Compound & Space group & Case & Method & Remark & Result & measured \\
\hline
SnGe5N8 & R-3m & +2% uniaxial strain along [1-100] & DFT (PBEsol) & doubtful & hole eff. mass (directional harmonic avg.) 0.804 m_0 & - \\
GaAlP2 & P3m1 & - & PET-OMAD-S (machine-learned potential) & - & incompressibility 80 GPa & - \\
fcc ruthenium & - & - & PW91 & - & DOS within ~0.2 eV of E$_F$ 1.061 states/eV per atom; average v$_F$ 6.953 10⁵ m/s & - \\
monoclinic InGaAlAs$_3$ & Cm & +0.5% uniaxial strain along [001] & DFT (PBEsol) & - & longest As–neighbour distance in the first coordination sphere 2.637 Å; mean transverse normal strain -0.166 % & - \\
orthorhombic PbGe$_7$ & Pmm2 & - & GFN1-xTB (tight binding) & without LO-TO splitting & ω$_{max}$(Γ) 224 1/cm & - \\
hexagonal MnMoN$_2$ & P6$_3$/mmc & - & HSE06 hybrid DFT & - & calculated band gap 0.0 eV & - \\
MgO (magnesium oxide) & - & +1.2% biaxial strain in the (111) plane & HSE06@PBE & - & calculated band gap 6.0 eV & unstrained MgO (magnesia, Fm-3m): band gap = 7.8 eV \\
monoclinic Hf$_2$P$_3$I$_3$ & Pm & - & DFT (PBE) & - & DOS within ~0.2 eV of E$_F$ 0.196 states/eV per atom & - \\
rhombohedral perovskite potassium niobate & - & - & DFT (PBE) & - & incompressibility 99 GPa & KNbO3 (orthorhombic, Amm2): bulk modulus = 143 GPa (300 K, isothermal, Murnaghan fit to 12 GPa, high-pressure X-ray diffraction) \\
In2Al2P3Sb & Cmm2 & on the lattice of In2Ga2P3Sb & DFT (PBE) & - & calculated lowest direct bandgap 0.370 eV & - \\
tetragonal ordered Ga$_{0.5}$Al$_{0.5}$Sb & P$\bar{4}$m2 & - & HSE06@PBE & - & calculated band gap 1.0 eV & - \\
Au2Ga2S3Se & Pm & - & PET-MAD-S 1.6 (machine-learned potential) & - & volume per atom 19 Å³ per atom & - \\